DFT results

## GaAs, hydrogen in an interstitial position, -1 charge state, 1 × 10²⁰ defects per cm³, at 300 K within the relaxation time approximation, excluding scattering by free carriers
HSE06 (partly with r2SCAN force constants) + T-matrix and Boltzmann transport results
remark: the same calculation in r2SCAN missed its lab check on dopants that give free carriers; the defect's scattering is probably a little low; from a small supercell, whose images affect the defect strongly
frequency up to which the spectral thermal conductivity integrates to 50% of κ_lat: 1.3 THz
phonon MFP at 50% thermal conductivity accumulation: 250 nm

## amorphous SiO2 with 4.1 OH/nm², reaction O-H* + Ge2H6 → O-GeH3* + GeH4, cell footprint 1.45 nm²
HSE06-D3(BJ)//r2SCAN+rVV10 results
remark: not checked against measurements; one patch of a glass that a learned potential made; the slab has a lower form
reaction energy before product desorption, relative to the separated reactants: -0.52 eV
reaction energy from the separated reactants to the separated products: -0.09 eV
ΔE_des (gaseous product): 0.42 eV

## RuO4 adsorbed on bare θ-TaN(0001), ending in Ta, coverage 1.12 per nm², intact
rev-vdW-DF2 results
remark: partly dissociated, with a bond stretched by over 18%; the surface is metastable, as it has a lower form; at best metastable, as a reacted form is lower in r2SCAN+rVV10
min. d(O–Ta), adsorbate O to surface Ta: 2.13 Å

## monoclinic HfO2 (P21/c), interstitial Ti, net spin 1 μB at charge +1 and 0 μB at charge 0
r²SCAN results
remark: the spin is unsure; the host also self-traps holes; such energies were too low in their lab check
vertical emission energy for radiative capture of a hole by the defect in charge state 0: 3.33 eV

## α-BeO, phosphorus substituting for oxygen, q = -1, n_def = 1 × 10²⁰ cm⁻³, no scattering by free carriers
HSE06 (partly with r2SCAN force constants) + T-matrix and Boltzmann transport results
remark: the same calculation in r2SCAN missed its lab check on dopants that give free carriers; the defect's scattering is probably a little low; the change in the bonds probably reaches beyond the atoms calculated
κ_lat perpendicular to c at room temperature: 181 W/m-K
lattice thermal conductivity along the c axis at room temperature: 191 W/m-K

## solid Al2(C12H18N2O2)(Me)4 (C12H18N2O2 has SMILES CC([O-])=CC(C)=NCCN=C(C)C=C(C)[O-]), P-1 phase, molecular solid, 1 formula unit in each primitive cell
r2SCAN-D4//rev-vdW-DF2 results
remark: the same calculation in rev-vdW-DF2 missed its lab check on differences between like compounds
sublimation energy at 0 K without ZPE: 150.4 kJ/mol
ΔH_subl at T = 298 K: 145.3 kJ/mol
van der Waals (D4) contribution to the static-lattice sublimation energy: 89.4 kJ/mol

## the reaction Mo((CH3)3CN)2* → Mo(CH3C(CH2)(CH3)N)((CH3)3CN)* + H* on Mo(110)
harmonic transition-state theory on r2SCAN+rVV10//rev-vdW-DF2 results
remark: the same calculation in rev-vdW-DF2 missed its lab check on barriers; a ligand is bound by another atom than usual
log10 k_fwd (s⁻¹) at 200 °C: 7.1
log10 k_fwd (s⁻¹) at 300 °C: 8.0
log10 k_fwd (s⁻¹) at 400 °C: 8.7
log10 of the reverse rate constant in s⁻¹ at 300 °C, per site at unit coverages: 0.9

## amorphous In-Zn oxide (In:Zn = 1:3), O atom (neighbours Zn at 1.93 Å (which has 4 O), Zn at 1.98 Å (4 O), Zn at 2.05 Å (4 O), In at 2.22 Å (6 O); 2.14 Å from the defect) at an O vacancy (charge +2; the missing O was bonded to 3 In and 1 Zn; nearest metals Zn at 1.7 Å, In at 2.6 Å, In at 2.7 Å, In at 2.8 Å and Zn at 3.2 Å), 1 eV broadening, energy scale calibrated to ZnO's measured peak
r2SCAN with a full core hole results
remark: not checked against measurements; a learned potential made the glass; includes a lasting rearrangement of the glass
maximum cross-section σ_max of the 1st of 2 O K-edge absorption peaks: 0.94 Mb
O K-edge XAS peak cross-section (peak 2 of 2): 0.56 Mb

## polar orthorhombic (Pca21) HfO2 with Ce on 9.38% of the cation sites, fully relaxed, single Hf29Ce3O64 SQS
DFT-LDA results
remark: not checked against measurements
average ion-clamped dielectric constant ε∞: 5.43

## In substituting for one Si atom 4.2 Å beneath the Ru/Si-terminated (110) surface of CsCl-type RuSi
rev-vdW-DF2 results
Δz of In from the topmost clean-surface atoms (positive outward): -4.19 Å
deviation of the indium atom from the regular lattice position: 0.03 Å
In–Ru NN distance: 2.62 Å
In–Si NN distance: 2.94 Å
q_Bader(In): 0.66 e
maximum host-atom displacement Δr_max: 0.17 Å

## Ni2Si (Pnma), fluorine interstitial migration, at the highest-energy saddle point for 3D diffusion, F coordinated by 2 Si and 4 Ni
r²SCAN results
lower vibrational energy ħω of F perpendicular to the migration path (host atoms fixed): 28 meV
higher F vibrational frequency ħω normal to the jump path in a rigid host lattice: 37 meV

## aqueous oxidation of the Ge-H bond of GeH(GeH3)2-H (a cluster model of germanium) by peracetic acid with HF, 3 additional explicit water molecules, 1 M preassociated etchant, single-step oxidation
PBE0-D3(BJ)/SMD//B3LYP-D4 results
remark: this method missed its lab check; the change with temperature is unreliable; B3LYP-D4 and ωB97M-V disagree, so the saddle may be misplaced; ωB97M-V's barriers for Ge and SiGe are far above those from measured etch rates
log10 of the Eyring rate constant per bond (s⁻¹) at 80 °C and 1 M preassociated etchant: -2.1